Q: What does DFT (PBEsol) give for the band of the bend of GeH bonded to three Ge (4 modes per cell) at the reacting site before the step Ge-H* + HfCl4 → Ge-HfCl3* + HCl on Ge(100)-(2×1), with one H on each dimer atom (1.3 nm² cell) (remark: not checked against measurements)?
A: The IR intensity per cell from the dynamic dipole normal to the surface is 0.5 km/mol.

Task: estimate the DFT (PBEsol) result for the band of the twist of CH2 bonded to C and Si (mixed with the rock of CH3 bonded to C; the lower in wavenumber of 2 such; one mode per cell) at the reacting site after the step O-H* + Si(nPr)(OMe)3 → O-Si(nPr)(OMe)2* + MeOH on Q³ α-cristobalite SiO2(101) surface (4.9 SiOH nm⁻²) (1.6 nm² supercell) (remark: not checked against measurements; the product may have lower forms).
Answer: IR intensity per cell from the dynamic dipole normal to the surface 1.5 km/mol

Task: estimate the DFT (PBEsol) result for the band of the Ge-C stretch of CH3 bonded to Ge (mixed with the motion of the slab's own bonds; one mode per cell) at the reacting site after the step SiH3CH3(g) → SiH3* + CH3* (at the two atoms of one dimer (bare Ge and bare Ge)) on H/Si(001)-(2×1) (fully covered apart from the reacting sites) (2.4 nm² supercell) (remark: not checked against measurements; the product may have lower forms).
Answer: IR intensity per cell from the dynamic dipole normal to the surface 2.1 km/mol

Q: What does DFT (PBEsol) give for the band of the O-H stretch of hydrogen-bonded OH bonded to two Hf (one mode per cell) at the reacting site before the step O-H* + SiMe2(NMe2)2 → O-SiMe2(NMe2)* + HNMe2 on hydroxylated (-111) surface of monoclinic HfO2 with 2.3 terminal OH/nm² and 2.3 bridging OH/nm² (1.3 nm² supercell) (remark: not checked against measurements; rough, from few k-points)?
A: The IR intensity per cell summed over both in-plane directions is 2500 km/mol.

Q: What does DFT (PBEsol) give for the band of the rock of CH3 bonded to Si (mixed with the antisymmetric Si-C stretch of CH3 bonded to Si; skeletal bend at Si bonded to two C and two N; the 2nd highest in wavenumber of 4 such; one mode per cell) at the reacting site after the step N-H* + SiMe3(NMe2) → N-SiMe2(NMe2)* + CH4 on β-Si3N4(0001) with 6.0 NH2 and 6.0 NH per nm² (1.5 nm² cell) (remark: not checked against measurements; the product may have lower forms)?
A: The IR intensity per cell from the dynamic dipole normal to the surface is 10 km/mol.

Q: What does DFT (PBEsol) give for the band of the umbrella of CH3 bonded to N (2 modes per cell) at the reacting site after the step O-H* + SiMe2(NMe2)2 → O-SiMe2(NMe2)* + HNMe2 on hydroxylated alpha-Al2O3 (0001) carrying 15.3 × 10¹⁴ bridging OH/cm² (1.4 nm² supercell) (remark: not checked against measurements; the product may have lower forms)?
A: The IR intensity per cell from the dynamic dipole normal to the surface is 0.3 km/mol.

Task: estimate the rev-vdW-DF2 result for the band of the bend of OH bonded to three Zn (mixed with the bend of OH bonded to Mo and Zn; the lower in wavenumber of 2 such; one mode per cell) at the reacting site after the step O-H* + MoO2Cl2 → O-MoO2Cl* + HCl on hydroxylated wurtzite ZnO(0001), with 5.6 bridging OH per nm² (1.1 nm² cell) (remark: not checked against measurements; the slab has an unscreened polarization field; the product may have lower forms).
Answer: IR intensity per cell from the dynamic dipole normal to the surface 1.7 km/mol

Task: estimate the rev-vdW-DF2 result for the band of the bend of OH bonded to three Y (the higher in wavenumber of 2 such; 6 modes per cell) on hydroxylated (111) surface of bixbyite Y2O3 with a bridging OH density of 3.1 nm⁻² (1.9 nm² supercell) (remark: not checked against measurements).
Answer: IR intensity per cell from the dynamic dipole normal to the surface 8.2 km/mol